DFT results

compound; symmetry; case; method; principal ¹⁷O hyperfine value (smallest in size) [MHz]; principal ¹⁷O hyperfine value (middle in size) [MHz]; principal ¹⁷O hyperfine value (largest in size) [MHz]; core-polarization part of the isotropic ¹⁷O hyperfine coupling [MHz]
alpha-quartz silica; P3_221, No. 154; Ir_i defect, charge +1, spin 1, about C2 symmetry, nucleus: O with 2 Si at 1.61 Å, 3.45 Å from the atom with the most spin, mean of 2 alike; HSE06; -0.58; -0.59; -2.21; 0.23
monoclinic hafnium oxide; P2_1/c, No. 14; Hf_i defect, charge -1, spin 1/2, about C1 symmetry, nucleus: O with 4 Hf at 2.10 to 2.26 Å, 3.26 Å from the atom with the most spin; HSE06; -15.4; -15.5; -29.1; 3.02